Calculated properties

HSE06 run on α-Al2O3 in R-3c, No. 167, iron substituting for aluminum, charge +2, spin 3/2, about C3 symmetry, nucleus: Al with 6 O at 1.85 to 1.95 Å, 3.3 Å from the atom with the most spin, mean of 3 alike finished: aluminum-27 nuclear quadrupole coupling eQV_zz/h = 3.72 MHz, η = 0.65, site spin magnetisation (Voronoi-cell integration) = 0.003 electrons, spin-up minus spin-down p occupation in the atom's PAW sphere = 0.001 electrons, d-projected spin magnetization within the atom's PAW sphere = 0.001 electrons
r2SCAN+rVV10 run on wurtzite GaN with Li on 16.7% of the cation sites and Nb on 16.7% of the cation sites, stress-free, one quasi-random Ga32Li8Nb8N48 cell, single domain (remark: not checked against measurements; the gap is narrow, which makes responses unsure) finished: C11 = 248 GPa, C12 = 113 GPa, C13 = 85 GPa, C33 = 198 GPa, C44 = 71 GPa
HSE06 (relaxed in HSE06) run on oxygen vacancy (V_O) in amorphous indium gallium zinc oxide with In:Ga:Zn = 3:2:1, 174-atom sample no. 5 (remark: a learned potential made the glass; not checked against measurements) finished: long-range diffusion barrier relative to the most stable site, q = +2 = 1.31 eV
optB88-vdW//r2SCAN+rVV10 run on native oxide of Co metal (wurtzite CoO(0001) model, 5.7 bridging OH groups per nm²), reaction RuCp2 → C10H9Ru* + H* (by C-H scission, and then H2O leaves to the gas, taking the surface's OH with it; RuCp2 = bis(cyclopentadienyl)ruthenium), 1.40 nm² cell (remark: r2SCAN+rVV10 missed its lab check on barriers; a higher saddle may lie on the way; an unconfirmed saddle; this method nearly closes the oxide's gap) finished: ΔE‡ (from the adsorbed state) = 0.74 eV, E_TS − E(separated reactants) = -0.03 eV
scalar-relativistic r2SCAN run on an isolated pair of neutral Ca and Br atoms, lowest electronic state found, relative to the separate atoms (remark: not checked against measurements) finished: interaction potential at an internuclear distance of 0.6 Å = 719.2 eV, interaction potential at an internuclear distance of 0.7 Å = 445.5 eV, interaction potential at an internuclear distance of 0.8 Å = 290.5 eV, interaction potential at an internuclear distance of 0.9 Å = 192.5 eV, interaction potential at an internuclear distance of 1 Å = 127.0 eV, interaction potential at an internuclear distance of 1.1 Å = 84.62 eV
transition-state theory on r2SCAN+rVV10 run on amorphous HfO2 with 6.7 OH per 100 Å² of surface, reaction O-H* + Hf(NMe2)4 → O-Hf(NMe2)3* + HNMe2 (Hf(NMe2)4 = tetrakis(dimethylamido)hafnium) at a full inhibitor layer of butylamine (bound by BuNH2 + OH* → C4H10N* + H2O; 4.2 per nm²), less one molecule per cell,, 1.19 nm² cell, gas at 10 Pa (remark: not checked against measurements; from a constrained structure, not a true saddle; one patch of a glass that a learned potential made; the separated products may be too high; the top may be a constrained point on the way into the layer; with estimated vibrations) finished: log10(r_net / s⁻¹) per site at 150 °C, competing reactions neglected = -5.4, log10(r_net / s⁻¹) per site at 250 °C, competing reactions neglected = -5.8, log10(r_net / s⁻¹) per site at 350 °C, competing reactions neglected = -6.1
HSE06 on r2SCAN geometries run on amorphous Ga2O3, Ga atom (bonded to 4 O at 1.82 to 1.87 Å) (the highest in coupling of 3 such), defect-free, quenched sample 2 (remark: such values missed their lab check; a learned potential made the glass) finished: ⁷¹Ga QCC (C_Q) = 19.0 MHz
r2SCAN on r2SCAN+rVV10 geometries run on clean β-Si3N4(0001) surface, N atom (bonded to H and 2 C, and to Si of the surface; donating an H bond to N) of intact adsorbed HNMe2, coverage 0.67 per nm² (remark: the surface is metastable, as it has a lower form) finished: Bader charge on N in the ground state = -1.42 e, Bader charge of N with the core hole (hole charge included) = -1.31 e, number of electrons gained by the adsorbate on core-hole formation from Bader analysis, which overestimates the charge transfer = 0.22
RPBE-D3//r2SCAN+rVV10 run on Pt(MeCp)Me3 adsorbed on Ge(100)-(2×1), with one H on each dimer atom, coverage 0.78 per nm², intact (remark: not checked against measurements) finished: ΔE_ads (negative means binding) = -0.53 eV
PBE0-D3(BJ)//ωB97X-D3(BJ) run on gaseous BCl(NH2)2, name: diaminochloroborane finished: vertical ionisation energy (VIE) = 9.59 eV
PBE0-D3(BJ) run on the gas-phase reaction CoCl2(OMe2) → CoCl2 + Me2O finished: Co-L bond length in the reactant (L = leaving ligand, bound through O) = 2.037 angstrom, total Wiberg-Mayer bond order to the dissociating ligand = 0.21, k_rel (relaxed force constant) of the bond undergoing dissociation = 92 N/m, net Bader charge on the leaving group in the reactant = 0.07 e, vertical electronic dissociation energy (unrelaxed fragments) = 107 kJ mol⁻¹
RPBE on rescaled r2SCAN geometries run on Al1 Ru1 in Pm-3m, No. 221, unsupported (100) film with a thickness of 1.04 nm, made, 7 atomic layers, both faces Al-terminated, with 5.6 F atoms/nm² adsorbed in an ordered layer on the top face, 300 K, current along [010] (remark: not checked against measurements) finished: ballistic electrical conductance per unit width with a rigid -0.2 eV shift of the Fermi level = 14.2 G₀/nm, ballistic electrical conductance per unit width with a rigid -0.1 eV shift of the Fermi level = 12.9 G₀/nm, ballistic electrical conductance per unit width with a rigid +0.1 eV shift of the Fermi level = 9.54 G₀/nm, ballistic electrical conductance per unit width with a rigid +0.2 eV shift of the Fermi level = 8.47 G₀/nm
ωB97M(2) with measured sublimation enthalpies and rev-vdW-DF2's formation energy of the solid run on reaction 3 MoH2Cp2(g) + SiH4(g) → Mo3Si(s) + 6 CpH(g) + 2 H2(g) (remark: the same calculation in ωB97M-V missed its lab check) finished: ΔH(298 K) of reaction = -0.60 eV
B2GP-PLYP-D3(BJ)//ωB97X-D3(BJ) run on dissociative ionization of gaseous ReOCl2 into ReCl2 + O⁺ + 2 e⁻ by electron impact (remark: not checked against measurements) finished: thermodynamic energy threshold E_thr at 0 K = 20.47 eV
r2SCAN run on polar o-Hf0.5Zr0.5O2 co-doped on the cation sublattice with Mg (3.12%) and W (3.12%), stress-free, one quasi-random Hf15Zr15MgWO64 cell, single domain, axis 1 the long one and 3 along the polarization as counted from fluorite (remark: not checked against measurements) finished: piezoelectric strain constant d33 = -1.9 pm/V, piezoelectric strain constant d31 = -6.5 pm/V, piezoelectric strain constant d32 = -2.0 pm/V, piezoelectric strain constant d15 = -5.0 pm/V, piezoelectric strain constant d24 = 7.4 pm/V, d33,f (clamped film, along c) = -4.08 pm/V
r2SCAN-D4//ωB97X-D3(BJ) run on gas-phase dissociative electron attachment e⁻ + InMe2(NiPr2) → InMe2 + NiPr2⁻ (remark: not checked against measurements) finished: thermodynamic energy threshold E_thr at 0 K = 1.72 eV
PBEsol on rescaled r2SCAN geometries run on RhAl in Pm-3m, free-standing 1.8 nm thick (111) film, 21 atomic layers, both faces Al-terminated, 300 K, current along [10-1] (remark: not checked against measurements) finished: ballistic electrical conductance per unit width with a rigid -0.2 eV shift of the Fermi level = 10.0 G₀/nm, ballistic electrical conductance per unit width with a rigid -0.1 eV shift of the Fermi level = 10.4 G₀/nm, ballistic electrical conductance per unit width with a rigid +0.1 eV shift of the Fermi level = 10.2 G₀/nm, ballistic electrical conductance per unit width with a rigid +0.2 eV shift of the Fermi level = 9.07 G₀/nm
PBEsol run on asymmetric 52.2° grain boundary (5 -11 3)/(-5 -9 7) (Σ31) in bcc Mo (remark: not checked against measurements) finished: specific grain boundary energy = 1.98 J m⁻²
r2SCAN+rVV10//rev-vdW-DF2 run on Cl atom transfer from adsorbed TaCl3 to the Al-terminated Al3Ta(110) surface, leaving TaCl2* (remark: the same calculation in rev-vdW-DF2 missed its lab check) finished: E_a from the adsorbed reactant = 0.41 eV, apparent activation barrier, referenced to the gas-phase reactant = -3.50 eV
rev-vdW-DF2 run on CH3CH2CH2CH/ScSi(010) (Sc/Si-terminated, axis convention c < a < b) (remark: the program warned about an electronic state) finished: closest C(ads)–Si(surf) contact = 1.95 angstrom, closest C(ads)–Sc(surf) contact = 2.44 angstrom, closest H(ads)–Sc(surf) contact = 2.28 angstrom, longest C-C bond length in the adsorbate = 1.54 angstrom
r2SCAN+rVV10 run on F-covered amorphous SiO2 (4.1 F atoms/nm²), etch step (*O)2SiF2 + F(g) → (*O)SiF3 + *O• (F• breaking the Si-O back bond, from the Si side), at a site where one Si atom starts bonded to F at 1.56, F at 1.58, O at 1.60, O at 1.61 Å, 1.45 nm² cell (remark: this method missed its lab check on barriers; one patch of a glass that a learned potential made; one site of one small amorphous model; semilocal DFT tends to lower or remove radicals' barriers; the saddle covers only a later part of the step; the saddle covers only part of the step; the surface is metastable, as it has a lower form) finished: reverse barrier = 0.43 eV
B2GP-PLYP-D3(BJ)//ωB97X-D3(BJ) run on gaseous SiCl2(NH2), name: amidodichlorosilicon (remark: not checked against measurements) finished: vertical ionisation energy (VIE) = 8.22 eV, adiabatic ionization energy (AIE) = 6.96 eV, vertical electron affinity (VEA) = 1.08 eV, adiabatic electron affinity (EA_a) = 2.16 eV, vertical electron detachment energy of the anion = 3.20 eV
rev-vdW-DF2//r2SCAN+rVV10 run on H-terminated Si(100)-(2×1) (one H per dimer atom), etch step (*O)(*Si)(*SiH)SiH + H(g) → (*O)(*SiH)SiH2 + *Si• (H• breaking the Si-Si back bond; O inserted in one of its back bonds), 1.18 nm² cell (remark: not checked against measurements) finished: reaction energy from separated reactants to product = -1.59 eV
RPBE on rescaled r2SCAN geometries run on MoSi2 in I4/mmm, free-standing 0.59 nm thick (101) film, 6 atomic layers, both faces Si-terminated and cut 0.99 Å above the next Mo layer, with 7.4 F atoms/nm² adsorbed in an ordered layer on the top face, 300 K, current along [010] (remark: not checked against measurements) finished: ballistic electrical conductance per unit width with a rigid -0.2 eV shift of the Fermi level = 3.17 G₀/nm, ballistic electrical conductance per unit width with a rigid -0.1 eV shift of the Fermi level = 3.12 G₀/nm, ballistic electrical conductance per unit width with a rigid +0.1 eV shift of the Fermi level = 3.21 G₀/nm, ballistic electrical conductance per unit width with a rigid +0.2 eV shift of the Fermi level = 3.36 G₀/nm
rev-vdW-DF2 run on adsorbed layer of N atoms on Si-terminated NbSi2(10-12), 1.53 nm² cell finished: work function at an adsorbate density of 0.7 nm⁻² = 4.94 eV, mean net charge per adsorbate from Bader analysis, coverage 0.7 per nm² = -1.66 e
ωB97M-V//ωB97X-D3(BJ) run on gaseous PHF, name: fluorohydridophosphorus finished: cation relaxation energy (E_relaxed − E_neutral geometry) = -0.14 eV, energy change of the anion on relaxation from the neutral geometry = -0.11 eV
r2SCAN+rVV10 run on platinum film strained to the in-plane lattice constant of bare TaC(100), 3 monolayers finished: WF = 5.53 eV, closest film–substrate contact to C, first film layer = 2.00 angstrom, q_Bader per atom (first layer) = -0.27 e, magnitude of the Hirshfeld spin moment per top-layer atom = 0.28 μ_B, d-band center of the top layer relative to the Fermi level = -2.18 eV
r2SCAN-D4//ωB97X-D3(BJ) run on product complex of the gas-phase protolysis CoCp2 + N2H4 → Co(NH2NH)Cp + CpH, doublet (remark: not checked against measurements) finished: H − H(separated reactants) at 298 K = 73.6 kJ mol⁻¹
ωB97M-V/C-PCM//B3LYP-D4 run on HF2⁻-induced Si–Si cleavage of Si(SiH3)2F-SiH3 in water (cluster model for Si), 3 further explicit waters, etchant at 1 mol/L, associative path (remark: this method missed its lab check) finished: G_rel of the reactant complex (RC) at 25 °C, with the infinitely separated reactants set to zero = 22.2 kJ mol⁻¹, free energy of the adduct intermediate relative to the isolated reactants at 25 °C = 15.1 kJ mol⁻¹, Gibbs energy of the second transition state relative to the separated reactants (Si-F forms, Si-Si breaks and 2 H transfers, 25 °C) = 76.5 kJ/mol, Gibbs free energy of the product complex relative to the separated reactants at 25 °C = -98.3 kJ mol⁻¹
r2SCAN run on HfO2 in the tetragonal P42/nmc phase with 3.12% barium and 6.25% niobium substitution on the cation sublattice, stress-free, one quasi-random Hf29Nb2BaO64 cell (remark: not checked against measurements; the tetragonal cell is distorted, and is tetragonal only on average) finished: min(a_pc, b_pc, c_pc) = 5.101 angstrom, pseudocubic lattice parameter b_pc, with a_pc ≤ b_pc ≤ c_pc = 5.102 angstrom, pseudocubic long-axis length = 5.192 angstrom
r2SCAN run on rutile TiO2 STGB with boundary plane (302) and tilt axis [010] (remark: not checked against measurements; may depend on the cell's size; a lower structure may exist; the boundary is a wide layer) finished: interfacial work of separation = 1.50 J m⁻²
ωB97M-V/SMD//B3LYP-D4 run on the aqueous cleavage of the Si-N bond of Si(NH2)3-N(CH3)2 (a cluster model of SiCN) by HF with H3O⁺, 3 further explicit waters, etchant at 1 mol/L, its parts already together, associative path (remark: this method missed its lab check) finished: G_rel of the reactant complex (RC) at 25 °C, with the infinitely separated reactants set to zero = -58.4 kJ mol⁻¹, ΔG‡(TS1) vs. separated reactants (Si–F formation, 25 °C) = -51.8 kJ mol⁻¹, free energy of the adduct intermediate relative to the isolated reactants at 25 °C = -137.4 kJ mol⁻¹, Gibbs free energy of TS2 (Si–N bond cleavage) relative to the separated reactants at 25 °C = -92.1 kJ mol⁻¹, Gibbs free energy of the product complex relative to the separated reactants at 25 °C = -219.3 kJ mol⁻¹